{"compound": "MoSeTe", "space_group": "Pmn2₁, orthorhombic", "system": "2D form, 2-layer", "method": "r²SCAN", "remark": "doubtful", "electron affinity [eV]": 4.97}
{"compound": "β-germanium(IV) nitride", "system": "(0001) face, slab thickness = 4.7 Å", "method": "HSE06@PBE", "electron affinity [eV]": 5.59}
{"compound": "MgSn₂O₃", "space_group": "P2₁/m, monoclinic", "system": "(010) face, slab thickness = 4.0 Å", "method": "PBE0@PBE", "electron affinity [eV]": 2.19}
{"compound": "Ga₂NP", "space_group": "P3m1, trigonal", "system": "(112̄0) face, slab thickness = 5.3 Å", "method": "r²SCAN+D4", "electron affinity [eV]": 4.25}
{"compound": "HfO₂ (hafnium dioxide)", "space_group": "P2₁2₁2, orthorhombic", "system": "(010) face, slab thickness = 5.1 Å", "method": "HSE06@PBE", "electron affinity [eV]": 1.60, "lab value": "HfO2 (phase not stated): electron affinity 2.7 eV"}
{"compound": "2H-silver aluminum oxide", "system": "(112̄0) face, slab thickness = 4.3 Å", "method": "GGA-PBEsol", "electron affinity [eV]": 3.75}
{"compound": "vacancy-ordered double perovskite cesium hexachlorostannate(IV)", "system": "(111) face, slab thickness = 6.0 Å", "method": "r²SCAN", "electron affinity [eV]": 3.59}
{"compound": "cubic germanium monotelluride", "space_group": "Fm3̄m, cubic", "system": "(100) face, slab thickness = 12.0 Å", "method": "LDA", "electron affinity [eV]": 3.97, "lab value": "GeTe (R3m): electron affinity 4.2 eV (2e+20 carriers per cm³, from Al-Al2O3-GeTe junction, tunnelling)"}